Computed values

According to LDA, AlReV2 [#131] has a calculated band gap E_g of 0.00 eV.
According to rev-vdW-DF2, Pt3VSe6Te2 [#156] (+2% axial strain in the [11-20] direction) has a cell volume per atom of 21.9 Å3/atom.
At the DD-r2SCANH level, C5H11NO5 [#9] shows a calculated lowest direct band-gap energy E_dir of 9.764 eV.
According to SevenNet-0+D3(BJ) (machine-learned potential), As4SO7 [#2] (remark: without LO-TO splitting) has a highest phonon wavenumber at q = 0 (without LO–TO splitting) of 900 cm-1.